First-principles data

compound, case, method, remark, margin for making hydrogen at pH 7 by G0W0 [eV], limiting margin for splitting neutral water by G0W0 at the most stable face [eV]
chalcopyrite lithium aluminum telluride (101), against: water, band alignment in G0W0 (on r2SCAN's bands), from the mean of two faces 0.9 eV apart; about 0.3 eV less on a face of like energy, 1.16, 1.16